Computed values

gaseous niobium pentafluoride (NbF5), Nb atom (bonded to 5 F), isolated molecule | HSE06 ΔSCF on r²SCAN+rVV10 geometries (remark: its lab check passed, but lacked some of these elements; less sure for a transition metal in a compound) | core-level Nb 3d5/2 binding-energy shift (relative to Nb bonded to 5 Cl in gaseous NbCl5) 2.65 eV
gaseous (tert-butylimido)tris(diethylamido)niobium (Nb(NtBu)(NEt2)3), Nb atom (bonded to 4 N), free molecule | r²SCAN ΔSCF on r²SCAN+rVV10 geometries (remark: its lab check passed, but lacked some of these elements; less sure for a transition metal in a compound) | core-level Nb 3d5/2 binding-energy shift (relative to Nb bonded to 5 Cl in gaseous NbCl5) -5.00 eV | initial-state part of the Nb 3d5/2 shift (relative to Nb bonded to 5 Cl in gaseous NbCl5) -4.73 eV | final-state (screening) part of the Nb 3d5/2 shift (relative to Nb bonded to 5 Cl in gaseous NbCl5) -0.27 eV
α-cristobalite SiO2(101) surface with 4.9 single silanol groups per nm², Nb atom (bonded to 5 O, and to O of the surface) of intact adsorbed Nb(OEt)5, surface coverage 0.61 nm⁻² | HSE06 ΔSCF on r²SCAN+rVV10 geometries (remark: not checked against measurements; less sure for a transition metal in a compound) | core-level Nb 3d5/2 binding-energy shift (relative to Nb bonded to 5 O in gaseous Nb(OEt)5) 0.09 eV